Simulation summary

At the r2SCAN+rVV10 level, the band of the bend of OH bonded to Si (mixed with the Si-O stretch of OH bonded to Si; the 2nd highest in wavenumber of 3 such; one mode per cell) at the reacting site before the step (O)2Hf(NEtMe)2* + H2O → (O)2Hf(NEtMe)(OH)* + HNEtMe (earlier: Hf(NEtMe)4 binds at O-H and loses NEtMe as HNEtMe, then the grafted group loses NEtMe as HNEtMe to another O-H) on a-SiO2 with 4.1 surface OH sites per nm² (1.5 nm² surface cell) (remark: not checked against measurements; one small patch, and a learned potential made the glass) shows a surface-normal component of the infrared intensity per cell of 26 km/mol.